Simulation summary

tetragonal NbRu2Pt (P4/mmm, #123), neutral Pt vacancy, 32-site supercell; HSE06; density of states N(E) averaged over approximately EF ± 0.4 eV: 0.560 states/eV per atom